DFT results

With r2SCAN meta-GGA, we obtain for Ti4C3S (space group P63/mmc) a ΔEf of -1.25 eV/atom.
With r2SCAN meta-GGA, we obtain for Cu6BiAsS8 (space group F-43m) a ΔEf of -0.27 eV/atom.
With HSE06 hybrid DFT, we obtain for Pb5Ge3O11 (space group P3) (remark: doubtful: it includes the strain energy of another functional's geometry) a ΔEf of -1.47 eV/atom.
With PET-OMAD-S (machine-learned potential), we obtain for Ag4Hf2S4TeSe (space group Cm) a ΔEf of -0.69 eV/atom.
Calculations on Au2CuSn4 (space group C2/m) with GGA-PBEsol yield a ΔEf of -0.15 eV/atom.
Calculations on Sr3CaPd4Ag4 (space group Pmm2) with PET-OMat-S (machine-learned potential) yield a ΔEf of -0.48 eV/atom.
Calculations on In5NAs3Sb (space group R3m) with GGA-PBEsol yield a ΔEf of 0.04 eV/atom.
Calculations on K3Ag3As2 (space group R-3m) with SevenNet-0+D3(BJ) (machine-learned potential) yield a ΔEf of -0.35 eV/atom.
With HSE06 hybrid DFT, we obtain for La2PdIn2 (space group C2/m) (remark: doubtful: it includes the strain energy of another functional's geometry) a ΔEf of -0.76 eV/atom.
With GGA-PBEsol, we obtain for Sc4RhCo2Zn (space group R-3m) a ΔEf of -0.50 eV/atom.
With r²SCAN+SOC, we obtain for YPt4Ge (space group Pmma) (remark: doubtful: it includes the strain energy of another functional's geometry) a ΔEf of -0.76 eV/atom.
Calculations on a two-dimensional crystal of Cu2Sb2S5 (space group C2/m) (thickness 1 layer) with optB88-vdW (remark: doubtful: it includes the strain energy of another functional's geometry) yield a ΔEf of -0.19 eV/atom.
With DFT-LDA, we obtain for MgZnSiO4 (space group Cm) (remark: doubtful: it includes the strain energy of another functional's geometry) a ΔEf of -2.53 eV/atom.
Calculations on Mn4Ir2Co4NiPdGa4 (space group I-42m) with MS1 (remark: doubtful: it includes the strain energy of another functional's geometry) yield a ΔEf of -0.48 eV/atom.
With PET-OMat-S (machine-learned potential), we obtain for Ti2MoAl8Ni (space group P3m1) a ΔEf of -0.29 eV/atom.
With vdW-DF3-opt2, we obtain for Ta5Rh4Pd (space group P4/mmm) (remark: doubtful: it includes the strain energy of another functional's geometry) a ΔEf of -0.45 eV/atom.